We ran r2SCAN on NaCrTiO$_{4}$ in Pmma and found that its rigidity modulus is 49 GPa and its modulus of elasticity is 125 GPa.

When antiperovskite La$_{3}$SnC is calculated with r2SCAN, the net magnetization is 0.0 μ_B/atom.

We ran PBE on Sr$_{9}$Ca$_{4}$ in I4/m (treated as non-magnetic) and found that its computed bandgap is 0.0 eV.

We ran r2SCAN on Zr4Re7Si6 in Im-3m (no spin) and found that its ΔH$_{f}$ is -0.5 eV/atom.